r2SCAN predicts that the (01-1) surface of BaHf15O31 [P1] has a γ_surf of 1.15 J/m².
r2SCAN gives the (11-23) surface plane of rhombohedral ordered Ge0.125Si0.875 [R-3m, No. 166] (remark: may be polar) a γ_surf of 1.46 J/m².
r2SCAN gives the (100) surface of Na4AgAsSe [Imma] a γ_surf of 0.39 J/m².
r2SCAN predicts that the (111) surface plane of zinc-blende CoN has a γ_surf of 1.40 J/m².
r2SCAN predicts that the (0001) surface plane of hexagonal Sc2Zr3Si3 [P63/mcm, No. 193] has a γ_surf of 1.71 J/m².
r2SCAN gives the (01-12) surface of ZnS [R3m] (remark: may be polar) a γ_surf of 0.94 J/m².
r2SCAN gives the (100) surface plane of orthorhombic SmBS3 [Pna21, No. 33] a γ_surf of 0.44 J/m².
r2SCAN+rVV10 predicts that the (112) surface of CsSnI3 [P4/mbm] has a γ_surf of 0.22 J/m².
r2SCAN+rVV10 gives the (011) surface plane of orthorhombic CrAlSb2 [Imm2, No. 44] a γ_surf of 0.85 J/m².
r2SCAN predicts that the (01-2) surface plane of triclinic Bi3VO7 [P-1, No. 2] has a γ_surf of 0.46 J/m².
r2SCAN predicts that the (20-1) surface plane of monoclinic Y4Ga2O9 [C2/m, No. 12] has a γ_surf of 0.85 J/m².
r2SCAN predicts that the (100) surface plane of orthorhombic AgPbRu2O7 [Imma, No. 74] has a γ_surf of 1.04 J/m².
r2SCAN predicts that the (120) surface of InGaN2 [Pmc21] has a γ_surf of 1.64 J/m².
r2SCAN predicts that the (110) surface plane of orthorhombic Sr2Cu2Al [Immm, No. 71] has a γ_surf of 0.61 J/m².
r2SCAN gives the (100) surface plane of triclinic La7PdTa7MoO32 [P1, No. 1] a γ_surf of 0.89 J/m².
r2SCAN+U predicts that the (10-1) surface plane of triclinic KNiH9C2O10 [P-1, No. 2] has a γ_surf of 0.23 J/m².